Calculated properties

zinc blende gallium monoarsenide, ruthenium at an interstitial site, net spin 1 μB at charge +1 and 2 μB at charge 0 by r2SCAN meta-GGA (remark: such values missed their lab check) -> photoluminescence linewidth at 0 K for recombination of a conduction-band electron with the defect in charge state +1 0.11 eV
non-crystalline In–Ga–Zn oxide with [In]:[Ga]:[Zn] = 10:1:1, In atom (with a share of the trapped electrons; neighbours O at 2.00, 2.17, 2.30 and 2.65 Å; nearest metal In at 2.88 Å; 4.3 Å from the defect) at interstitial H (charge -1; as a hydroxyl; nearest metals In at 2.7 Å, In at 2.8 Å, In at 2.8 Å, In at 3.0 Å and In at 3.0 Å) by LAK ΔSCF on r2SCAN geometries (remark: not checked against measurements; a learned potential made the glass; metals trap two of the electrons, and in HSE06 such forms are almost never as stable as charge +1; includes a lasting rearrangement of the glass; without the cell's charged background, about 0.2 eV higher per unit of positive charge) -> In 3d core-level binding energy shift relative to the In average in the defect-free film -0.07 eV
amorphous In-Ga-Zn oxide (In:Ga:Zn = 2:1:1), In atom (with a share of the trapped electrons; neighbours O at 2.12, 2.14, 2.16 and 2.45 Å; nearest metal Zn at 2.75 Å; 3.15 Å from the defect) at interstitial H (charge -1; as a hydroxyl; nearest metals Zn at 2.4 Å, Zn at 2.4 Å, Ga at 2.8 Å, In at 2.9 Å and Ga at 3.0 Å) by r2SCAN meta-GGA (remark: such values missed their lab check, which had only other elements; a learned potential made the glass; it may ionize in a larger cell; metals trap two of the electrons, and in HSE06 such forms are almost never as stable as charge +1; the sign means little, as η is near 1) -> quadrupole coupling constant C_Q of ¹¹⁵In 264 MHz, quadrupole asymmetry parameter η 0.96
a Ga vacancy near the interface of HfO2 on GaAs(110), 7.1 Å into the GaAs from interface 2, the lower (110) face of GaAs against HfO2, at a site bonded to 4 As by HSE06 hybrid DFT (remark: one site in one model; the defect moves or rebonds away from this site; this method missed its lab check) -> isotropic 69Ga hyperfine parameter at the most spin-polarized atom in charge state +2 1172.1 MHz
the aqueous equilibrium [Zn(H2O)6]²⁺ + C6H12NO4⁻ ⇌ [Zn(C6H12NO4)(H2O)2]⁺ + 4 H2O, ligand, in any protonation state: bicinate by ωB97M-V/SMD//B3LYP-D4 with 12 explicit outer waters (remark: this method missed its lab check; the method's mean absolute error on like measurements is 2.5 log units) -> log10 K<sub>assoc</sub> at T = 25 °C 10.0, standard Gibbs free energy change for the reaction at 25 °C -57.2 kJ/mol
hafnium zirconate [Pc], aluminum–tantalum complex (Al<sub>Hf</sub>–Ta<sub>Hf</sub>), polar orthorhombic phase, Hf and Zr in alternate (001) planes, charge -1, spin 1/2, about C1 symmetry, nucleus: Zr with 7 O at 2.08 to 2.29 Å, 3.39 Å from the atom with the most spin by r2SCAN on HSE06 geometries (remark: hardly checked against measurements for such a metal; the isotropic part lacks core polarization; in a test radical the isotropic part was over 25% off the all-electron value) -> axial hyperfine parameter b of ⁹¹Zr (defined by A∥ = a + 2b) 0.72 MHz
pristine Mo(110) slab, band of the bend of CH bonded to two C and Co (mixed with the C-C stretch of CH bonded to two C and Co; the 4th highest in wavenumber of 6 such; 2 modes per cell) at the reacting site after the step CoCp(CO)2 → Co(C5H5)(CO)* + CO*, 1.1 nm² cell by r2SCAN+rVV10 (remark: such values missed their lab check in r2SCAN+rVV10; the product may have lower forms) -> harmonic freq. (intensity-weighted avg.) 1003 1/cm, harmonic frequency ω of the deuterated analog (D for H) 772 1/cm
β-Si3N4 [P63/m], Se on N's site, charge +2, spin 1/2, on the N site with 3 Si at a mean 1.73 Å, about C3h symmetry, nucleus: Si with 3 N at 1.68 to 1.69 Å and 1 Se at 2.25 Å, 2.25 Å from the atom with the most spin, mean of 3 alike by PBEsol on HSE06 geometries (remark: the isotropic part lacks core polarization) -> Fermi-contact hyperfine coupling a for silicon-29 6.31 MHz, anisotropic part b of the silicon-29 hyperfine interaction (where A∥ = a + 2b) 0.24 MHz
P-doped rutile TiO<sub>2</sub> (4 P on Ti sites and 1 Ti vacancy per 16 formula units), lowest arrangement found, stress-free, space group P1, the ideal rutile cell's axes a ≤ b, single domain at 0 K and fixed strain by r2SCAN+rVV10 with PBEsol's Born charges and ε∞ (remark: this method missed its lab check; the rutile cell can't hold a distortion that may lower it; the cell is polar, so this may be a frozen ferroelectric's response; undoped rutile TiO2 comes out much too soft) -> lowest principal static dielectric constant 21.1, intermediate principal static dielectric constant 35.2, largest eigenvalue of the static dielectric tensor 48.6
amorphous Ga-Zn oxide (Ga:Zn = 5:1), O atom (bonded to 3 Ga; 2.77 Å from the defect) at an O vacancy (charge +2; the missing O was bonded to 3 Ga; nearest metals Ga at 2.6 Å, Ga at 2.7 Å, Ga at 2.8 Å, Ga at 3.0 Å and Ga at 3.4 Å) by HSE06 on r2SCAN geometries (remark: such values missed their lab check; a learned potential made the glass) -> C_Q(¹⁷O) 6.30 MHz
reaction Ti(N(CH3)2)3(Cp)* → Ti(cyclo[CCHCHCHCH])(N(CH3)2)3* + H* on Si-terminated C54-TiSi2(111) precovered with 2.8 (Cp) per nm², 1.82 nm² cell by optB88-vdW//rev-vdW-DF2 (remark: the same calculation in rev-vdW-DF2 missed its lab check on clean surfaces' barriers; the clean surface was searched harder than the layer; it binds differently on the clean surface) -> transition-state destabilization relative to the clean surface, both energies referenced to the gas (positive = less stable) 0.87 eV
amorphous In-Ga-Zn oxide (In:Ga:Zn = 1:1:4), O atom (bonded to 4 Zn; 2.89 Å from the defect) at an O vacancy holding two H (charge +2; as one H on metal and a hydroxyl; the missing O was bonded to 1 In, 1 Ga and 2 Zn; nearest metals Ga at 1.9 Å, Zn at 2.0 Å, In at 2.6 Å, Ga at 3.3 Å and Zn at 3.5 Å) by r2SCAN meta-GGA (remark: such values missed their lab check; a learned potential made the glass; the structure isn't a minimum in HSE06) -> C_Q(¹⁷O) 3.46 MHz, quadrupole asymmetry parameter η 0.51